crystal; case; method; remark; QCC C_Q for In-115 [MHz]
amorphous InGaZnO4; "In atom (bonded to 6 O; 3.55 Å from the defect) at an O vacancy holding one H (charge +1; as H on metal; the missing O was bonded to 2 In, 1 Ga and 1 Zn; nearest metals In at 2.0 Å, Zn at 2.1 Å, Ga at 2.2 Å, In at 2.8 Å and Zn at 3.2 Å)"; LAK on r2SCAN geometries; "such values missed their lab check, which had only other elements; a learned potential made the glass"; -229
In₂O₃ in the amorphous phase; "In atom (bonded to 6 O; 3.88 Å from the defect) at interstitial H (charge +1; as a hydroxyl; nearest metals In at 2.5 Å, In at 2.6 Å, In at 2.9 Å, In at 3.1 Å and In at 3.3 Å)"; HSE06 on r2SCAN geometries; "such values missed their lab check, which had only other elements; a learned potential made the glass; the structure isn't a minimum in HSE06"; -115
amorphous oxide with a metal composition of In:Ga:Zn = 1:1:2; "In atom (bonded to 3 O and 1 H; to 4 O without the defect; 1.80 Å from the defect) at an O vacancy holding two H (charge +2; as one H on metal and a hydroxyl; the missing O was bonded to 1 In, 1 Ga and 2 Zn; nearest metals In at 2.0 Å, Zn at 2.2 Å, Zn at 2.4 Å, Ga at 2.6 Å and Zn at 3.5 Å)"; HSE06 on r2SCAN geometries; "such values missed their lab check, which had only other elements; a learned potential made the glass; includes a lasting rearrangement of the glass; the sign means little, as η is near 1"; 119
amorphous oxide with a metal composition of In:Ga:Zn = 2:1:1; "In atom (bonded to 4 O and 1 H; to 5 O without the defect; 2.31 Å from the defect) at an O vacancy holding one H (charge -1; as H on metal; the missing O was bonded to 2 In and 2 Zn; nearest metals Zn at 1.5 Å, Zn at 2.1 Å, In at 2.5 Å, In at 2.5 Å and In at 2.9 Å)"; HSE06 on r2SCAN geometries; "such values missed their lab check, which had only other elements; a learned potential made the glass; it may ionize in a larger cell; metals trap two of the electrons, and in HSE06 such forms are almost never as stable as charge +1; includes a lasting rearrangement of the glass"; -166